Computed values

Within OFR2, Sc4SiSe2S [Cmmm] (remark: doubtful: it includes the strain energy of another functional's geometry) is found to have a ΔE vs. I4/mmm order of 13.81 meV atom⁻¹.
MnFe3PtNi [Pmm2] (at 2.5 GPa) was studied in r²SCAN, where its density of electronic states g(E) within roughly 0.2 eV on either side of the Fermi level equals 0.554 states/eV per atom, its spin polarisation near the Fermi level equals -45.04 % and its largest atomic spin magnetic moment equals 3.378 μB.
TiMoTaO$_6$ [P-31c] (uniaxial strain ∥ [11-20]: +3%) was studied in HSE, where its largest atomic spin magnetic moment equals 2.515 μB.
Mn3AsCl2Br [Pm] (on the lattice of Cd3AsCl2Br) was studied in HSE, where its magnetization M equals 2.14 Bohr magnetons per atom.
Within GGA-PBEsol, V$_3$Mo$_3$RhGa [R3] is found to have a heat of formation of -0.20 eV atom⁻¹.
Within HSE, K2NaFeBr6 [Fm-3m] (remark: not the ground state; doubtful: the result may have an error that comes from the set-up or the analysis) is found to have a CBM effective mass of 0.79 m₀.
Hg$_3$Zn$_3$SeTe$_5$ [P3m1] was studied in GGA-PBEsol, where its cell volume per atom equals 30.2 Å³ per atom.
cubic perovskite TlMnF$_3$ (+2% uniaxial deformation along [001], cell otherwise fixed) was studied in HSE, where its calculated energy band gap equals 4.32 eV.
Within AK13, MgAsP [C222] (shear strain of +0.75% between the [001] and [010] directions) is found to have an optical transition energy (median) of 5.085 eV.
Within r2SCAN+rVV10, Ti2BiAs [R-3m] is found to have a density of electronic states g(E) within roughly 0.2 eV on either side of the Fermi level of 0.638 states/eV per atom and a Fermi-surface average of v$_F$ of 2.694 10⁵ m/s.
C4H6 [C2/m] (-2.25% biaxial strain in the (001) plane) was studied in rVV10, where its cell volume per atom equals 8.7 Å³ per atom.
Within PET-OMat-S (machine-learned potential), Nb$_2$TaMo$_6$ [C2/m] (uniaxial strain ∥ [100]: -1.5%) is found to have a strain energy E$_s$ of 2.313 meV atom⁻¹ and a σ$_{uniaxial}$ (tensile > 0) of -3.060 GPa.